First-principles data

GGA-PBE run on tetragonal C3 Nb1 Ta1 Ti1 [I4mm, No. 107], (1 1 0) slab, 6.6 Å slab finished: electronic density of states near the Fermi level (within about 0.2 eV) = 0.235 states/eV per atom
GGA-PBEsol run on orthorhombic Ir1 Si2 Ti1 [Pmc2_1, No. 26] finished: electronic density of states near the Fermi level (within about 0.2 eV) = 0.611 states/eV per atom
GGA-PBE run on orthorhombic Co1 P2 Pt1 W2 [Pmn2_1, No. 31], (1 0 0) slab, 7.9 Å slab finished: electronic density of states near the Fermi level (within about 0.2 eV) = 0.796 states/eV per atom
optB86b-vdW run on LiBi [P4/mmm], (110) surface, 7.1 Å film finished: electronic density of states near the Fermi level (within about 0.2 eV) = 0.522 states/eV per atom
GGA-PBE run on Pt2Mo-type VNi2 [Immm, No. 71], (1 0 0) slab, 3.8 Å slab finished: electronic density of states near the Fermi level (within about 0.2 eV) = 1.565 states/eV per atom
LDA run on TiMoCo [Ima2] finished: electronic density of states near the Fermi level (within about 0.2 eV) = 1.041 states/eV per atom
GGA-PBEsol run on η-AuSn4 [Ccce, No. 68] finished: electronic density of states near the Fermi level (within about 0.2 eV) = 0.419 states/eV per atom
revPBE run on Ga1 Li2 P1 Te1, (110) film, ca. 10 Å thick, in the ordered crystal's own setting, outermost Li sites occupied by Na (remark: doubtful) finished: electronic density of states near the Fermi level (within about 0.2 eV) = 0.125 states/eV per atom